Calculated properties

Within r²SCAN, calcium diffusing by the vacancy mechanism in ScAl (Pm-3m) (on Sc's site, paired with a vacancy of Sc) is found to have a Bader charge on Ca in the most stable configuration of 1.18 e, a m_Ca, lowest-energy state of 0 Bohr magnetons, a defect-induced volume change upon relaxation, lowest-energy state of -1.5 Å3, a d_min(Ca-Al) in the lowest-energy configuration of 3.00 angstrom and a d_min(Ca-Sc) in the lowest-energy configuration of 3.31 angstrom.

SiH3N(CH3)2* → N(CH3)2* + SiH3* on tetragonal WSi2(112) (Si-terminated) with 18.5 W/nm² preadsorbed (1.24 nm² cell) was studied in r²SCAN+rVV10//rev-vdW-DF2 (remark: the same calculation in rev-vdW-DF2 missed its lab check on clean surfaces' barriers; a pose with a barely broken bond is lower; an adsorbed state may be short-lived; it may split as it lands; the barrier may be too high, as the path starts above the reactants' lowest state; the layer is metastable; further bonds break past the saddle), where its forward activation barrier from the adsorbed reactant equals 1.08 eV.

Within LAK on r²SCAN geometries, crystalline Si3Ge (P-4m2) with 1.9×10²⁰ cm⁻³ of B impurities at 0.521% Si-site occupancy (ordered alloy, periodic array of neutral dopants, site beside 4 Si, at the undoped r2SCAN lattice, site symmetry -42m, no spin-orbit coupling) (remark: not checked against measurements; another form is close in energy, and other methods may prefer it) is found to have an EV − EF (undoped host with the same number of holes in jellium) of 0.120 eV.

A surface Hf atom (bonded to 5 O, and to Cl of the adsorbate; 0.9 Å below the adsorbate-free surface's top heavy atom) beside intact adsorbed Si2Cl6 on bare m-HfO2(001) surface (coverage 0.95 per nm²) was studied in PBEsol ΔSCF on r²SCAN+rVV10 geometries (remark: its lab check passed, but had no case like this; the surface is metastable, as it has a lower form; at best metastable, as a reacted form is lower; less sure for a transition metal in a compound), where its Hf 4f7/2 CLS relative to the substrate component equals 0.14 eV.

a single W adatom on the Al(111) surface whose outermost layer is one-quarter Sn was studied in r²SCAN+rVV10 (remark: the adatom is metastable, as it's lower once it enters or rearranges the surface; the adatom is partly embedded, or the surface buckles under it; the added element's arrangement is assumed), where its place-exchange energy with a surface atom equals -2.426 eV.

Within r²SCAN on r²SCAN+rVV10 geometries, a B atom (bonded to 3 F, and to O of the surface) of intact adsorbed BF3 on hydroxylated anatase TiO2(001) surface (4.7 terminal OH/nm²) (coverage 0.78 per nm²) (remark: the real surface's full reconstruction is left out) is found to have a Bader effective charge of boron in the ground state of 2.46 e, a Bader charge on B in the core-hole state, including the charge of the hole of 2.33 e and a ΔN_Bader of the adsorbate (core-hole state minus ground state, overestimates charge transfer) of 0.41.

O-site F in amorphous Ga-Zn mixed oxide ([Ga]:[Zn] = 1:2) (at an O site originally bonded to Ga at 1.83 Å, Ga at 1.85 Å, Zn at 1.99 Å) was studied in HSE (remark: a learned potential made the glass; not checked against measurements; one site in one model; includes a lasting rearrangement of the glass), where its Fermi level, counted upwards from the conduction band minimum, at which the ion takes two electrons and parts into a neutral O vacancy and a distant ion (charge +1) equals 0.35 eV.

the gas-phase dissociative ionization HfCl3(hmds) + e⁻ → HfCl3 + hmds⁺ (rearranged) + 2 e⁻ (hmds: bis(trimethylsilyl)amido) was studied in PBE0-D3(BJ)//ωB97X-D3(BJ) (remark: not checked against measurements), where its thermochemical threshold Eth(0 K) equals 10.56 eV.

Within PBEsol on HSE06 geometries, the zirconium–fluorine complex (Zr(La)–F(O)) in hexagonal La2O3 (charge +1, spin 1/2, on the O site with 6 La at a mean 2.73 Å, about C1 symmetry, nucleus: Zr with 5 O at 2.06 to 2.16 Å, part of the defect and with the most spin) (remark: not checked against measurements) is found to have a CQ(⁹¹Zr) of -67.2 MHz.

Within r²SCAN, an O atom (bonded to 1 Ga and 3 Zn; 2.86 Å from the defect) at interstitial H (charge -1; as a hydroxyl; nearest metals Zn at 2.3 Å, Zn at 2.5 Å, Zn at 2.5 Å, Zn at 2.6 Å and Zn at 2.9 Å) in a-In–Ga–Zn–O with cation ratio In:Ga:Zn = 1:1:4 (remark: not checked against measurements; a learned potential made the glass; metals trap two of the electrons, and in HSE06 such forms are almost never as stable as charge +1; includes a lasting rearrangement of the glass; without the cell's charged background, about 0.2 eV higher per unit of positive charge; with the core hole its sign may differ) is found to have an initial-state O 1s core-level shift (CLS) from the mean O binding energy in the defect-free film of 0.52 eV and an initial-state O 1s core-level shift (CLS) from the same atom's binding energy in the pristine structure of 0.04 eV.

Within PBEsol ΔSCF on r²SCAN+rVV10 geometries, an I atom (bonded to Ti, and to Si of the surface) of intact adsorbed TiI4 on pristine (010) facet of Pnma NiSi (smallest lattice constant b) (coverage 0.89 per nm²) (remark: not checked against measurements; the thin slab distorts; the surface is metastable, as it has a lower form; partly dissociated, with a bond stretched by over 18%; at best metastable, as a reacted form is lower) is found to have a core-level I 3d5/2 binding-energy shift (relative to I bonded to Ti in gaseous titanium tetraiodide, after adding the adsorbate-free surface's work function) of -2.15 eV.

the reactant-complex minimum on the gas-phase potential energy surface for the oxidative addition NiCl2 + CH3CH2I → Ni(C2H5)Cl2I (triplet) was studied in PBE0-D3(BJ)//ωB97X-D3(BJ) (remark: not checked against measurements), where its relative enthalpy at 298 K (vs. separated reactants) equals -73.0 kJ mol⁻¹.